compound, system, method, remark, Arrhenius E_a of the reaction from the adsorbed state at 250 °C [eV], "log10 of the forward prefactor in s⁻¹ at 250 °C, with the adsorbed state as the initial state", base-10 logarithm of the unimolecular rate constant from the adsorbed state in s⁻¹ at 250 °C, common logarithm of the rate coefficient for the reverse process (per second) at 250 °C, log10 of the reactive sticking probability at 250 °C
amorphous SiO2 film surface with an areal OH density of 4.1/nm², "reaction [C5H13O2Si]* + Mo(CO)6 → [C5H13O2Si]Mo(CO)5* + CO at a full inhibitor layer of trimethoxy(propyl)silane (bound by Si(nPr)(OMe)3 + H* → SiC5H13O2* + CH4O; 2.8 per nm²), 1.45 nm² supercell, gas pressure 10 Pa", transition-state theory on r2SCAN+rVV10, not checked against measurements; one patch of a glass that a learned potential made; the slab has a lower form; with estimated vibrations, 1.55, 12.1, -2.8, 9.8, -15.8